First-principles data

With RPBE, we obtain for monoclinic Ga4Al4N2As5P in Cm, No. 8 (remark: doubtful) a m_h* (harmonic average over directions) of 0.469 mₑ.